DFT results

According to ωB97M-V/SMD//B3LYP-D4, aqueous-phase Si–N bond breaking by NH3 in silicon nitride modeled by the Si(NH2)3-NHSiH3 cluster (microsolvated by 3 extra waters, 1 mol/L etchant, associative route) (remark: this method missed its lab check) has an electronic energy of the reactant complex relative to the isolated reactants of -42.3 kJ mol⁻¹, an electronic energy of the first transition state (Si-N bond formation) relative to the separated reactants of -11.8 kJ mol⁻¹, an electronic energy of intermediate 1 (adduct) referenced to the infinitely separated reactants of -18.0 kJ mol⁻¹, a second-step (H transfer) transition-state electronic energy relative to the reactants at infinite separation of 34.9 kJ mol⁻¹, an electronic energy of the second intermediate (adduct) relative to the isolated reactants of 27.0 kJ mol⁻¹ and an electronic energy of the third transition state (Si–N bond breaking with hydrogen transfer) with respect to the isolated reactants of 35.4 kJ mol⁻¹.
According to ωB97M-V/SMD//B3LYP-D4, the scission of the germanium–oxygen bond in Ge(OH)2F-OSiH3 (a molecular model for the oxide of SiGe) by HCl in water (associative mechanism, 3 additional explicit waters, preformed etchant complex at 1 mol/L) (remark: this method missed its lab check) has an electronic energy of the reactant complex relative to the isolated reactants of -45.5 kJ mol⁻¹, an electronic energy of the first transition state (Ge-Cl bond formation) relative to the separated reactants of -45.2 kJ mol⁻¹, an electronic energy of intermediate 1 (adduct) referenced to the infinitely separated reactants of -65.6 kJ mol⁻¹, a second-step (H transfer) transition-state electronic energy relative to the reactants at infinite separation of -40.5 kJ mol⁻¹, an electronic energy of the second intermediate (adduct) relative to the isolated reactants of -43.8 kJ mol⁻¹ and an electronic energy of the third saddle point (Ge-O breaking) relative to the separated-reactant limit of -37.4 kJ mol⁻¹.
At the ωB97M-V/SMD//B3LYP-D4 level, the aqueous cleavage of the Si-O bond of SiH2(OSiH3)-OSiH3 (a cluster model of hydrogen silsesquioxane) by water (helped by H3PO4) (3 further explicit waters, etchant at 1 mol/L, associative path) (remark: this method missed its lab check) shows an electronic energy of the reactant complex relative to the isolated reactants of -32.5 kJ mol⁻¹, an E_el(TS1) − E_el(separated reactants) for Si–O bond formation with 3 H transfers of 25.6 kJ mol⁻¹, an electronic energy change on forming the intermediate adduct from the isolated reactants of 6.0 kJ mol⁻¹, a relative electronic energy of transition state 2 (Si-O scission and H transfer, separated reactants as zero) of 11.7 kJ mol⁻¹ and an electronic energy of the post-reaction complex with respect to the separated reactants of -26.8 kJ mol⁻¹.
According to ωB97M-V/SMD//B3LYP-D4, the reaction in water in which HF and H3O⁺ jointly split the Zr–N bond of a Zr(OH)3-NHZr(OH)3 cluster mimicking an oxidized zirconium nitride surface (3 additional explicit water molecules, 1 M preassociated etchant, incoming ligand binds to the metal first) (remark: this method missed its lab check; includes the metal's uptake of water; the metal may hold too few waters; forms with a further bridge, which can be much lower, were left out) has an electronic energy of the reactant complex relative to the isolated reactants of -256.8 kJ mol⁻¹, an electronic energy of the first transition state (Zr-F bond formation) relative to the separated reactants of -252.3 kJ mol⁻¹, a ΔE_elec (separated reactants → INT, bond intact, new metal-bound group other than H2O) of -308.0 kJ mol⁻¹ and an electronic energy of the post-reaction complex with respect to the separated reactants of -362.2 kJ mol⁻¹.